DFT results

Within r2SCAN+rVV10, a sheet of Ca2MnI6 [P-31m] (1 layer) is found to have a largest local magnetic moment (spin contribution) of 4.656 Bohr magnetons.
Ta substituting for Hf in HfGe2 [C2/c] (1 in 10) was studied in HSE06, where its substitutional energy equals 1.45 eV.
The neutral Mn self-interstitial (Mn_i) in hexagonal FrMnBr3 [P6_3/mmc] (relative to the pure elements, supercell of 30 atoms) was studied in HSE06 (remark: not the ground state; doubtful: it includes the strain energy of another functional's geometry), where its E_form equals 3.67 eV.
K on the Sr site (K_Sr) (site 2 of 2) in trigonal Sr3Fe2CoO9 [P-3m1] (on 1 of 9 sublattice sites) was studied in r²SCAN (remark: doubtful: the cells may differ in a second way, such as a distortion that only some of them made, so their differences needn't come from the stated change), where its average DOS within approximately ±0.4 eV of the Fermi level equals 0.207 states/eV per atom, its spin polarization near the Fermi level equals -15.22 %, its total magnetic moment per cell equals 31.86 Bohr magnetons and its largest local magnetic moment (spin contribution) equals 3.373 Bohr magnetons.
Within PBEsol, tetragonal ZrSnSiGeO8 [I-4m2] is found to have a ⟨ε_∞⟩ of 4.271, a polarization-averaged long-wavelength refractive index of 2.067 and a birefringence Δn (n_e − n_o) of 0.064.
Within r²SCAN, rhombohedral Zr5Se7O [R3m] is found to have an atomic volume of 23.4 A^3/atom.
Within PET-OMAD-S (machine-learned potential), cubic TiIrCuAl [F-43m] is found to have a frequency of the lowest Γ-point optical mode (negative values denote imaginary frequencies) of 107.1 cm^-1.
cubic Be6NiO8 [Fm-3m] was studied in HSE12, where its theoretical band gap equals 4.12 eV.
Within SG4, trigonal Ba2In6Sn(10-10) [P-3m1] (11.7-Å-thick slab) (remark: doubtful) is found to have an average DOS within approximately ±0.2 eV of the Fermi level of 0.544 states/eV per atom.
monoclinic GeSi5 [P2_1/m] was studied in r2SCAN+rVV10, where its formation energy equals 0.01 eV atom⁻¹.
Within GAM, orthorhombic Y3RhAlIn2Ge2 [Ama2] is found to have an average DOS within approximately ±0.4 eV of the Fermi level of 0.364 states/eV per atom.
Within HISS, tetragonal Cs2TcBr4I2(100) [I4/mmm] (15.5-Å-thick slab) is found to have a theoretical band gap of 0.00 eV.